{"compound": "Ga5In2Sn2", "space_group": "No. 12", "method": "DFT (r2SCAN)", "mean Bader basin volume (In) [Å³]": 23.8, "mean Bader basin volume (Ga) [Å³]": 19.9, "mean Bader basin volume (Sn) [Å³]": 26.5}
{"compound": "CaCu2Ga5", "space_group": "Immm", "method": "DFT (r2SCAN)", "mean Bader basin volume (Ca) [Å³]": 14.4, "mean Bader basin volume (Cu) [Å³]": 16.1, "mean Bader basin volume (Ga) [Å³]": 17.9}
{"compound": "ordered La3In0.8Ga0.2", "space_group": "No. 123", "method": "DFT (r2SCAN)", "mean Bader basin volume (La) [Å³]": 29.7, "mean Bader basin volume (In) [Å³]": 40.6, "mean Bader basin volume (Ga) [Å³]": 35.6}
{"compound": "Cl6Na4Pb", "space_group": "No. 63", "method": "DFT (r2SCAN)", "mean Bader basin volume (Na) [Å³]": 9.1, "mean Bader basin volume (Pb) [Å³]": 23.8, "mean Bader basin volume (Cl) [Å³]": 33.5}
{"compound": "C14H14BrN", "space_group": "P-1", "method": "r2SCAN+rVV10", "mean Bader basin volume (C) [Å³]": 9.5, "mean Bader basin volume (H) [Å³]": 6.4, "mean Bader basin volume (N) [Å³]": 16.9, "mean Bader basin volume (Br) [Å³]": 35.9}
{"compound": "Br2Cl4CrCs2", "space_group": "No. 69", "method": "r2SCAN+U+rVV10", "mean Bader basin volume (Cs) [Å³]": 34.7, "mean Bader basin volume (Cr) [Å³]": 9.2, "mean Bader basin volume (Br) [Å³]": 34.2, "mean Bader basin volume (Cl) [Å³]": 29.4}
{"compound": "Ba3In2Zn3", "space_group": "No. 63", "method": "DFT (r2SCAN)", "mean Bader basin volume (Ba) [Å³]": 31.6, "mean Bader basin volume (Zn) [Å³]": 29.0, "mean Bader basin volume (In) [Å³]": 33.8}
{"compound": "EuNi2V2O8", "space_group": "R-3", "method": "r2SCAN+U", "mean Bader basin volume (Eu) [Å³]": 18.5, "mean Bader basin volume (Ni) [Å³]": 8.4, "mean Bader basin volume (V) [Å³]": 7.3, "mean Bader basin volume (O) [Å³]": 12.8}
{"compound": "SbSn", "space_group": "No. 63", "method": "r2SCAN+rVV10", "mean Bader basin volume (Sn) [Å³]": 27.8, "mean Bader basin volume (Sb) [Å³]": 31.7}
{"compound": "Ga3Nb4Ta", "space_group": "No. 140", "method": "DFT (r2SCAN)", "mean Bader basin volume (Ta) [Å³]": 16.6, "mean Bader basin volume (Nb) [Å³]": 16.5, "mean Bader basin volume (Ga) [Å³]": 17.3}
{"compound": "C18H8Cl2CuI2N2O2", "space_group": "No. 14", "method": "r2SCAN+rVV10", "mean Bader basin volume (Cl) [Å³]": 29.2}
{"compound": "Ag5Al7Ca", "space_group": "No. 44", "method": "DFT (r2SCAN)", "mean Bader basin volume (Ca) [Å³]": 14.3, "mean Bader basin volume (Ag) [Å³]": 22.6, "mean Bader basin volume (Al) [Å³]": 14.7}
{"compound": "AuBa7O2Sb2", "space_group": "No. 139", "method": "r2SCAN+rVV10", "mean Bader basin volume (Ba) [Å³]": 29.0, "mean Bader basin volume (Au) [Å³]": 49.8, "mean Bader basin volume (Sb) [Å³]": 59.0, "mean Bader basin volume (O) [Å³]": 16.0}
{"compound": "C14H16O8S", "space_group": "P21", "method": "r2SCAN+rVV10", "mean Bader basin volume (C) [Å³]": 8.8, "mean Bader basin volume (H) [Å³]": 6.0, "mean Bader basin volume (O) [Å³]": 15.8, "mean Bader basin volume (S) [Å³]": 5.5}
{"compound": "BaLi2Mg2Si2", "space_group": "No. 166", "method": "DFT (r2SCAN)", "mean Bader basin volume (Li) [Å³]": 3.9, "mean Bader basin volume (Ba) [Å³]": 31.2, "mean Bader basin volume (Mg) [Å³]": 7.7, "mean Bader basin volume (Si) [Å³]": 51.7}
{"compound": "Ga2La2Si", "space_group": "No. 63", "method": "DFT (r2SCAN)", "mean Bader basin volume (La) [Å³]": 24.7, "mean Bader basin volume (Ga) [Å³]": 22.7, "mean Bader basin volume (Si) [Å³]": 28.4}
{"compound": "Hf2FeNi", "space_group": "P4/mmm", "method": "DFT (r2SCAN)", "mean Bader basin volume (Hf) [Å³]": 14.2, "mean Bader basin volume (Fe) [Å³]": 17.1, "mean Bader basin volume (Ni) [Å³]": 17.6}
{"compound": "ordered KBr0.2Cl0.8", "space_group": "No. 12", "method": "r2SCAN+rVV10", "mean Bader basin volume (K) [Å³]": 21.4, "mean Bader basin volume (Br) [Å³]": 45.7, "mean Bader basin volume (Cl) [Å³]": 39.7}
{"compound": "CoFrSe3Yb", "space_group": "No. 63", "method": "r2SCAN+rVV10", "mean Bader basin volume (Fr) [Å³]": 41.2, "mean Bader basin volume (Yb) [Å³]": 15.1, "mean Bader basin volume (Co) [Å³]": 13.7, "mean Bader basin volume (Se) [Å³]": 35.5}
{"compound": "CoNp3O12Rb2", "space_group": "No. 1", "method": "r2SCAN+U", "mean Bader basin volume (Rb) [Å³]": 30.9, "mean Bader basin volume (Co) [Å³]": 7.8, "mean Bader basin volume (Np) [Å³]": 14.0, "mean Bader basin volume (O) [Å³]": 16.3}
{"compound": "O3Rb2Ti", "space_group": "No. 64", "method": "DFT (r2SCAN)", "mean Bader basin volume (Rb) [Å³]": 26.7, "mean Bader basin volume (Ti) [Å³]": 8.5, "mean Bader basin volume (O) [Å³]": 19.2}
{"compound": "CaIrZn2", "space_group": "No. 63", "method": "DFT (r2SCAN)", "mean Bader basin volume (Ca) [Å³]": 13.9, "mean Bader basin volume (Ir) [Å³]": 26.4, "mean Bader basin volume (Zn) [Å³]": 17.7}
{"compound": "Cu2InS2Se", "space_group": "No. 9", "method": "DFT (r2SCAN)", "mean Bader basin volume (Cu) [Å³]": 13.9, "mean Bader basin volume (In) [Å³]": 19.3, "mean Bader basin volume (Se) [Å³]": 28.9, "mean Bader basin volume (S) [Å³]": 24.4}
{"compound": "CsF6ScSn", "space_group": "No. 143", "method": "DFT (r2SCAN)", "mean Bader basin volume (Cs) [Å³]": 36.9, "mean Bader basin volume (Sc) [Å³]": 8.3, "mean Bader basin volume (Sn) [Å³]": 23.7, "mean Bader basin volume (F) [Å³]": 16.7}
{"compound": "GeTe5Zr4", "space_group": "No. 12", "method": "r2SCAN+rVV10", "mean Bader basin volume (Zr) [Å³]": 15.2, "mean Bader basin volume (Ge) [Å³]": 27.1, "mean Bader basin volume (Te) [Å³]": 37.1}
{"compound": "C17H13FO4S", "space_group": "No. 2", "method": "r2SCAN+rVV10", "mean Bader basin volume (C) [Å³]": 9.3, "mean Bader basin volume (H) [Å³]": 6.2, "mean Bader basin volume (O) [Å³]": 15.2, "mean Bader basin volume (S) [Å³]": 15.6, "mean Bader basin volume (F) [Å³]": 16.1}
{"compound": "A-site-ordered perovskite Cu3O12PrRu4", "method": "r2SCAN+U", "mean Bader basin volume (Pr) [Å³]": 15.0, "mean Bader basin volume (Cu) [Å³]": 9.9, "mean Bader basin volume (Ru) [Å³]": 10.6, "mean Bader basin volume (O) [Å³]": 10.3}
{"compound": "Pd3S4", "space_group": "No. 227", "method": "DFT (r2SCAN)", "mean Bader basin volume (Pd) [Å³]": 16.2, "mean Bader basin volume (S) [Å³]": 19.5}
{"compound": "AgCa2S4Sb", "space_group": "No. 42", "method": "DFT (r2SCAN)", "mean Bader basin volume (Ag) [Å³]": 20.6, "mean Bader basin volume (Ca) [Å³]": 13.3, "mean Bader basin volume (Sb) [Å³]": 21.4, "mean Bader basin volume (S) [Å³]": 28.6}
{"compound": "AsLiRu", "space_group": "No. 129", "method": "DFT (r2SCAN)", "mean Bader basin volume (Li) [Å³]": 3.8, "mean Bader basin volume (Ru) [Å³]": 18.5, "mean Bader basin volume (As) [Å³]": 26.9}
{"compound": "NiPuRbSe3", "space_group": "No. 11", "method": "r2SCAN+rVV10", "mean Bader basin volume (Rb) [Å³]": 27.7, "mean Bader basin volume (Ni) [Å³]": 13.7, "mean Bader basin volume (Pu) [Å³]": 20.4, "mean Bader basin volume (Se) [Å³]": 34.8}
{"compound": "GeLaRhSi2", "space_group": "No. 107", "method": "DFT (r2SCAN)", "mean Bader basin volume (La) [Å³]": 20.9, "mean Bader basin volume (Rh) [Å³]": 21.0, "mean Bader basin volume (Ge) [Å³]": 19.6, "mean Bader basin volume (Si) [Å³]": 15.9}